First-principles data

* Au at the Cu(111)‖3C-SiC(111) coincidence interface, SiC being Si-terminated, 0.72 nm² of interface per solute atom, surface cell ratio 13:9, relative rotation 13.9°, residual SiC strain -1.4% / -1.4%: DFT (r2SCAN) (remark: not checked against measurements; an idealized interface, with no sites tried inside the SiC; the conductor would break within itself first; includes a transfer of charge that parted faces wouldn't have) free-surface segregation energy, solute on the SiC fracture surface, referenced to a substitutional site in bulk copper (negative if bound) -0.54 eV
* an extra Na atom in amorphous WSi2, relaxed from the largest voids, mean over sites: DFT (r2SCAN) (remark: this method missed its lab check; a learned potential made the glass; some hops end in hardly any well; other atoms move most in some hops; single hops understate the barrier to diffusion) minimum single-hop barrier 1.92 eV, solution energy at the saddle point of the lowest-barrier hop, relative to bulk Na 2.75 eV
* gas-phase ligand-exchange reaction TaH3Cl2 + AlH3 → TaH4Cl + AlH2Cl: collision-limit rate theory on PBE0-D3(BJ)//ωB97X-D3(BJ) (remark: not checked against measurements; no saddle was found, and the real rate may be far lower; the pair may be trapped as a complex) common logarithm of an upper bound on the second-order rate coefficient in cm³ molecule⁻¹ s⁻¹ at 100 °C in the infinite-pressure limit -15.1, common logarithm of an upper bound on the second-order rate coefficient in cm³ molecule⁻¹ s⁻¹ at 200 °C in the infinite-pressure limit -13.6, common logarithm of an upper bound on the second-order rate coefficient in cm³ molecule⁻¹ s⁻¹ at 300 °C in the infinite-pressure limit -12.6, common logarithm of an upper bound on the second-order rate coefficient in cm³ molecule⁻¹ s⁻¹ at 400 °C in the infinite-pressure limit -12.0
* the gas-phase reaction Mn(C5Me5)2 → Mn(C5Me5) + C5Me5: a collision-limit estimate on PBE0-D3(BJ) (remark: not checked against measurements; the functionals disagree widely) log10 of an upper bound on the high-pressure rate constant in s⁻¹ at 200 °C -7.7, log10 of an upper bound on the high-pressure rate constant in s⁻¹ at 300 °C -2.6, log10 of an upper bound on the high-pressure rate constant in s⁻¹ at 400 °C 0.9
* Si–O bond cleavage in Si(OH)3-OTi(OH)3 (titanium silicate cluster model) by HF2⁻ in aqueous solution, microsolvated by 3 extra waters, 1 mol/L etchant, associative route: PBE0-D3(BJ)/SMD//B3LYP-D4 (remark: this method missed its lab check; includes the metal's uptake of water; the metal may hold too few waters; forms with a further bridge, which can be much lower, were left out) ΔGRC relative to isolated reactants (T = 25 °C) -4.0 kJ mol⁻¹, free energy of the Si–F bond-forming transition state TS1 relative to the isolated reactants at 25 °C 39.1 kJ mol⁻¹, ΔG(INT) vs. separated reactants (adduct, 25 °C) 12.9 kJ mol⁻¹, ΔG(separated reactants → product complex) at 25 °C 8.8 kJ mol⁻¹
* rutile titanium(IV) oxide, magnesium-on-titanium substitution, N↑ − N↓ equivalent to 1 μB at q = -1 and 0 μB at q = -2: HISS (remark: one charge is never the lowest (negative U); depends on the cell's size) mass-weighted lattice relaxation ΔQ between the -1 and -2 charge states 3.13 amu^½ Å, ΔR_max between charge states -1 and -2 0.28 Å
* BN (space group F-43m), interstitial B, charge 0, C2v symmetry: PBEsol at r²SCAN's lattice bond length r(B–N) in the defect centre 1.283 Å
* Al2O3/4H-SiC(0001) interface with one nearby C atom replaced by Si, z = 3.2 Å on the 4H-SiC side of interface 2 (C-face (000-1) 4H-SiC against Al2O3), bonded to 4 Si atoms: TASK (remark: one site in one model; the same calculation in HSE06 missed its lab check) ε(+1/0) − E_VBM, 4H-SiC 0.11 eV, ε(0/-2) − E_VBM, 4H-SiC 2.00 eV